{"formula": "Ge3Sb2O9", "sg": "P63/m", "case": "Sb 3d5/2 core level", "xc": "HSE06", "EB measured from E_VBM [eV]": 525.69}
{"formula": "TlCaCo2Cl8", "sg": "P-1", "case": "Ca 2p3/2 core level", "xc": "HSE06", "EB measured from E_VBM [eV]": 344.21}
{"formula": "ZnInGaO4", "sg": "Cmcm", "case": "O 1s core level", "xc": "HSE06", "EB measured from E_VBM [eV]": 527.16}
{"formula": "CsNaSnO₃", "sg": "Cmcm", "case": "O(1s) photoemission peak, reference: IrO2, in space group 136", "xc": "r2SCAN", "EB measured from E_VBM [eV]": 528.28, "shift in binding energy [eV]": -1.72, "core-level binding energy shift due to initial-state effects [eV]": -3.36, "screening contribution to the core-level shift [eV]": 1.64}
{"formula": "ordered RuSe₀.₅S₁.₅", "sg": "P2₁", "case": "S(2p) photoemission peak, reference: 2H-TaS2, in space group 194", "xc": "r2SCAN", "EB measured from E_VBM [eV]": 162.09, "shift in binding energy [eV]": 1.28, "core-level binding energy shift due to initial-state effects [eV]": 1.27, "screening contribution to the core-level shift [eV]": 0.01}
{"formula": "BaAgAs", "sg": "P6₃/mmc", "case": "As(3d) photoemission peak, reference: arsenic, in space group 166", "xc": "r2SCAN", "EB measured from E_VBM [eV]": 40.31, "shift in binding energy [eV]": -1.39, "core-level binding energy shift due to initial-state effects [eV]": -1.54, "screening contribution to the core-level shift [eV]": 0.15}
{"formula": "tin disulfide (SnS₂)", "sg": "R3̄m", "case": "Sn(3d) photoemission peak, reference: white tin, in space group 141", "xc": "r2SCAN", "EB measured from E_VBM [eV]": 485.14, "shift in binding energy [eV]": 0.24, "core-level binding energy shift due to initial-state effects [eV]": -0.73, "screening contribution to the core-level shift [eV]": 0.96}
{"formula": "PtSnS", "sg": "Pca2₁", "case": "S(2p3/2) photoemission peak", "xc": "HSE06", "EB measured from E_VBM [eV]": 161.07}
{"formula": "calcium orthostannate (Ca₂SnO₄)", "sg": "Pbam", "case": "O(1s) photoemission peak, reference: IrO2, in space group 136", "xc": "r2SCAN", "EB measured from E_VBM [eV]": 527.60, "shift in binding energy [eV]": -2.40, "core-level binding energy shift due to initial-state effects [eV]": -4.08, "screening contribution to the core-level shift [eV]": 1.68}
{"formula": "cubic zirconium oxysulfide", "case": "Zr(3d5/2) photoemission peak", "xc": "HSE06", "EB measured from E_VBM [eV]": 179.03}
{"formula": "ordered Ga₀.₅Al₀.₅N", "sg": "Pmc2₁", "case": "Al(2p) photoemission peak, reference: aluminium, in space group 225", "xc": "r2SCAN", "EB measured from E_VBM [eV]": 71.46, "shift in binding energy [eV]": -1.24, "core-level binding energy shift due to initial-state effects [eV]": -3.01, "screening contribution to the core-level shift [eV]": 1.77}
{"formula": "NASICON-type CuTi₂(PO₄)₃", "case": "Cu(2p3/2) photoemission peak", "xc": "HSE06", "EB measured from E_VBM [eV]": 928.51}
{"formula": "ordered Sn₀.₁₂₅Ge₀.₈₇₅Te", "sg": "R3m", "case": "Ge(3d5/2) photoemission peak", "xc": "HSE06", "EB measured from E_VBM [eV]": 29.54}
{"formula": "Sn₂O(CO₃)", "sg": "P2₁2₁2₁", "case": "O(1s) photoemission peak", "xc": "HSE06", "EB measured from E_VBM [eV]": 529.09}
{"formula": "Ag₂SiS₃", "sg": "P2₁/c", "case": "S(2p) photoemission peak, reference: 2H-TaS2, in space group 194", "xc": "r2SCAN", "EB measured from E_VBM [eV]": 161.55, "shift in binding energy [eV]": 0.74, "core-level binding energy shift due to initial-state effects [eV]": 0.01, "screening contribution to the core-level shift [eV]": 0.72}
{"formula": "Ba3SrTi4O12", "sg": "I4mm", "case": "Ba 3d core level, reference: barium, in space group 229", "xc": "r2SCAN", "EB measured from E_VBM [eV]": 777.29, "shift in binding energy [eV]": -3.21, "core-level binding energy shift due to initial-state effects [eV]": -4.94, "screening contribution to the core-level shift [eV]": 1.73}
{"formula": "ordered In₀.₁₂₅Ga₀.₈₇₅N", "sg": "Cm", "case": "N(1s) photoemission peak, reference: TiN, in space group 225", "xc": "r2SCAN", "EB measured from E_VBM [eV]": 395.63, "shift in binding energy [eV]": -1.54, "core-level binding energy shift due to initial-state effects [eV]": -2.30, "screening contribution to the core-level shift [eV]": 0.76}
{"formula": "Ba2TiSi2O8", "sg": "P4bm", "case": "Ti 2p core level, reference: titanium, in space group 194", "xc": "r2SCAN", "EB measured from E_VBM [eV]": 455.09, "shift in binding energy [eV]": 1.29, "core-level binding energy shift due to initial-state effects [eV]": -1.35, "screening contribution to the core-level shift [eV]": 2.64}
{"formula": "Zn₂InPN₄", "sg": "Pmn2₁", "case": "P(2p3/2) photoemission peak", "xc": "HSE06", "EB measured from E_VBM [eV]": 130.27}
{"formula": "Rb₂Hg₃Te₄", "sg": "Pbcn", "case": "Hg(4f) photoemission peak, reference: mercury, in space group 166", "xc": "r2SCAN", "EB measured from E_VBM [eV]": 99.77, "shift in binding energy [eV]": -0.13, "core-level binding energy shift due to initial-state effects [eV]": -0.71, "screening contribution to the core-level shift [eV]": 0.59}
{"formula": "Gd2Si2O7", "sg": "Pnma", "case": "Si 2p3/2 core level", "xc": "HSE06", "EB measured from E_VBM [eV]": 98.24}
{"formula": "ZrSn(PO4)2", "sg": "C2/m", "case": "P 2p3/2 core level", "xc": "HSE06", "EB measured from E_VBM [eV]": 130.79}
{"formula": "GeSi3O8", "sg": "P3221", "case": "Si 2p3/2 core level", "xc": "HSE06", "EB measured from E_VBM [eV]": 98.67}
{"formula": "Ni2SiO4", "sg": "Fd-3m", "case": "O 1s core level", "xc": "HSE06", "EB measured from E_VBM [eV]": 527.94}
{"formula": "Ba₃In₂O₆", "sg": "I4/mmm", "case": "Ba(3d) photoemission peak, reference: barium, in space group 229", "xc": "r2SCAN", "EB measured from E_VBM [eV]": 778.26, "shift in binding energy [eV]": -2.24, "core-level binding energy shift due to initial-state effects [eV]": -4.01, "screening contribution to the core-level shift [eV]": 1.78}
{"formula": "rhombohedral Bi2Te3", "sg": "R-3m", "case": "Te 3d5/2 core level", "xc": "HSE06", "EB measured from E_VBM [eV]": 568.92}
{"formula": "Pb7SnTe8", "sg": "Fm-3m", "case": "Te 3d5/2 core level", "xc": "HSE06", "EB measured from E_VBM [eV]": 569.22}
{"formula": "SrNi2S4", "sg": "P21/m", "case": "Ni 2p3/2 core level", "xc": "HSE06", "EB measured from E_VBM [eV]": 850.48}
{"formula": "LiBF4·H2O", "sg": "Pnna", "case": "Li 1s core level, reference: lithium, in space group 229", "xc": "r2SCAN", "EB measured from E_VBM [eV]": 52.60, "shift in binding energy [eV]": -2.10, "core-level binding energy shift due to initial-state effects [eV]": -5.91, "screening contribution to the core-level shift [eV]": 3.81}
{"formula": "Sb8Se9S3", "sg": "P-1", "case": "Se 3d core level, reference: 2H-NbSe2, in space group 194", "xc": "r2SCAN", "EB measured from E_VBM [eV]": 53.22, "shift in binding energy [eV]": 0.12, "core-level binding energy shift due to initial-state effects [eV]": 0.00, "screening contribution to the core-level shift [eV]": 0.12}
{"formula": "beta-platinum dioxide", "sg": "Pnnm", "case": "O(1s) photoemission peak", "xc": "HSE06", "EB measured from E_VBM [eV]": 528.28}
{"formula": "Al₇BN₈", "sg": "Cm", "case": "Al(2p) photoemission peak, reference: aluminium, in space group 225", "xc": "r2SCAN", "EB measured from E_VBM [eV]": 71.35, "shift in binding energy [eV]": -1.35, "core-level binding energy shift due to initial-state effects [eV]": -3.20, "screening contribution to the core-level shift [eV]": 1.85}